DFT results

HSE06+SOC gives hole-type charge carriers in orthorhombic NbRhSi [Pnma, orthorhombic] a S (600 K, doping 1e+18 cm⁻³) of 9 μV K⁻¹, a S (600 K, doping 1e+19 cm⁻³) of 9 μV K⁻¹, a S (600 K, doping 1e+20 cm⁻³) of 10 μV K⁻¹ and a S (600 K, doping 1e+21 cm⁻³) of 15 μV K⁻¹.

PBEsol+SOC gives rhombohedral Ni2AuGe4 [R-3m, rhombohedral] a ΔSC of 0.025 meV, a London length λL of 41 nm, a ξ of 4500 nm, a phonon-enhanced Sommerfeld coefficient of 7.9 mJ/(K² mol of formula units), a N(EF) for both spins of 0.35 per eV per atom and an intraband plasma frequency Ωp of 5.7 eV.

HSE06+SOC predicts that conduction-band electrons in sulvanite Cu3NbSe4 [P-43m, cubic] has a maximum S²σ/τ at room temperature of 14 ×10¹⁰ W/(m K² s), a maximum S²σ/τ at 600 K of 34 ×10¹⁰ W/(m K² s) and a maximum S²σ/τ at 900 K of 46 ×10¹⁰ W/(m K² s).

DFT (r2SCAN) predicts that orthorhombic Ca2TaN3 [Cmc21, orthorhombic] has a root mean square displacement (RMSD) of Ca along the crystallographic a axis at 298 K of 0.082 Å, an rms displacement of Ca along the b axis at 298 K of 0.081 Å, a u_rms of Ca along c at 298 K of 0.085 Å, a root mean square displacement (RMSD) of Ta along the crystallographic a axis at 298 K of 0.066 Å, an rms displacement of Ta along the b axis at 298 K of 0.059 Å and a u_rms of Ta along c at 298 K of 0.075 Å.